{"compound": "niobium arsenide (NbAs)", "space_group": "I4₁md", "system": "isolated 1.18 nm thick (001) slab, 8 atomic planes, different top and bottom terminations (top: Nb), ordered array of 8.3 O adatoms per nm² on the upper surface, at 300 K, current flow in the poorer-conducting in-plane ⟨100⟩ direction", "method": "RPBE on rescaled r²SCAN geometries", "remark": "not checked against measurements", "ballistic conductance per width [G₀/nm]": 4.69, "ballistic conductance per cross-sectional area [×10¹⁵ S/m²]": 0.306, "ratio to the bulk's ballistic conductance per area": 5.72, "ratio to the bulk's conductivity (at the same constant relaxation time)": 5.02, "ratio to the clean film's ballistic conductance (along the same crystal direction)": 0.984}
{"compound": "S substituting for Mo at the coincidence interface of tetragonal MoSi2(110) with Ti(0001)", "system": "substituting for Mo 0.3 Å from the interface plane, one solute atom per 0.71 nm², matched at 4:9 surface cells, rotated by 0.1°, Ti strained by 2.8% and 2.5%", "method": "r²SCAN", "remark": "not checked against measurements; an idealized interface, with no sites tried inside the Ti; the solute relaxes over 1 Å off that site", "segregation energy from a substitutional site in bulk MoSi2 (negative if bound) [eV]": -3.53}
{"compound": "amorphous In-Ga-Zn oxide (In:Ga:Zn = 3:1:2)", "system": "O atom (bonded to 3 In and 1 Zn at 2.06 to 2.24 Å), defect-free, quenched sample 1", "method": "r²SCAN with semicore states", "remark": "such values missed their lab check; a learned potential made the glass; the sign means little, as η is near 1", "quadrupole coupling C_Q of ¹⁷O [MHz]": 1.25}
{"compound": "amorphous HfO2 with 6.7 OH per nm²", "system": "reaction C4H10O3P* + H* → C4H10 + HO3P* at a full inhibitor layer of butylphosphonic acid (bound by BuPO3H2 + OH* → PC4H10O3* + H2O; 3.3 per nm²), 1.19 nm² cell", "method": "transition-state theory on ωB97M-V//r²SCAN+rVV10", "remark": "r2SCAN+rVV10 missed its lab check on layers' densities and losses; one patch of a glass that a learned potential made; other bonds change too; the loss may only thin the layer; with estimated vibrations", "log10 of the net rate per site in s⁻¹, ignoring competing reactions (150 °C)": -32.1, "log10 of the net rate per site in s⁻¹, ignoring competing reactions (250 °C)": -23.3, "log10 of the net rate per site in s⁻¹, ignoring competing reactions (350 °C)": -17.3, "log10 of the net rate per site in s⁻¹, ignoring competing reactions (450 °C)": -13.0}
{"compound": "antipolar orthorhombic Pbca ZrO₂ with a lanthanum cation fraction of 12.5% and a compensating oxygen-vacancy concentration of 3.12% of O sites", "system": "stress-free, Zr₂₈La₄O₆₂ SQS supercell, one configuration", "method": "r²SCAN+rVV10", "mean Bader charge of La [e]": 2.15, "mean Bader charge of Zr [e]": 2.68, "mean Bader charge of O [e]": -1.35}
{"compound": "Al(CH₃)₃I* on Mo(110)", "method": "RPBE//rev-vdW-DF2", "remark": "the same calculation in rev-vdW-DF2 missed its lab check; an adsorbate has partly split; a pose with a barely broken bond is lower; some starts fell apart, so it may be short-lived", "formation energy (against Al(s), CH4(g), HI(g) and H2(g)) [eV]": 0.42}
{"compound": "rutile TiO2 with 1 Sn for Ti in 8 formula units", "system": "(001) film at 0% biaxial strain, space group C2/m, the ideal rutile cell's axes a ≤ b, single domain at 0 K and fixed strain", "method": "r²SCAN+rVV10 with its own Born charges and ε∞", "remark": "this method missed its lab check; undoped rutile TiO2 comes out much too soft", "static permittivity along a": 257, "static permittivity along b": 257, "static permittivity along c": 202}
{"compound": "wurtzite ZnO", "space_group": "P6₃mc", "system": "silicon-on-zinc substitution (Si_Zn), charge state +2, free-carrier scattering neglected, defect concentration 1 × 10²⁰ cm⁻³", "method": "r²SCAN + T-matrix and Boltzmann transport", "remark": "this method missed its lab check on dopants that give free carriers; the longest shear waves are probably too slow", "mean phonon-defect scattering rate from the mass change alone (0.5 THz) [ns⁻¹]": 0.0039, "mean phonon-defect scattering rate from the mass change alone (1 THz) [ns⁻¹]": 0.056}
{"compound": "gaseous GeBrI", "system": "name: bromoiodogermylene", "method": "r²SCAN-D4//ωB97X-D3(BJ)", "remark": "this method's mean absolute error is over its lab check's limit", "vertical ionization energy [eV]": 9.21}
{"compound": "gaseous bis(hexafluoroacetylacetonato)palladium (Pd(hfac)2)", "system": "Pd atom (bonded to 4 O), in the isolated-molecule limit", "method": "r²SCAN+rVV10", "bond length Pd-O [Å]": 1.98}
{"compound": "solid Zr(C14H24N)(C7H7) (C14H24N has SMILES Cc1c(C(C)(C)C)[n-]c(C(C)(C)C)c1C, C7H7 has SMILES C1=CC=C[CH-]C=C1)", "system": "molecular lattice, space group P212121, primitive-cell Z = 4", "method": "rev-vdW-DF2", "mean Zr-N bond length [Å]": 2.334, "mean Zr-C bond length [Å]": 2.415, "shortest intermolecular H-H contact [Å]": 2.24, "shortest intermolecular C-H contact [Å]": 2.82, "shortest intermolecular C-C contact [Å]": 3.50}
{"compound": "3C-SiC", "space_group": "F-43m", "system": "Y on Si's site, charge -1, no free-carrier scattering", "method": "HSE06 (partly with r²SCAN force constants) + T-matrix and Boltzmann transport", "remark": "the same calculation in r2SCAN missed its lab check on dopants that give free carriers; the defect's scattering is probably a little low; may not be converged in the phonon mesh; from a small supercell, whose images affect the defect strongly", "lattice thermal conductivity at 300 K (1e17 defects/cm³) [W/(m K)]": 535, "lattice thermal conductivity at 300 K (1e18 defects/cm³) [W/(m K)]": 500, "lattice thermal conductivity at 300 K (1e19 defects/cm³) [W/(m K)]": 391, "lattice thermal conductivity at 300 K (1e20 defects/cm³) [W/(m K)]": 204}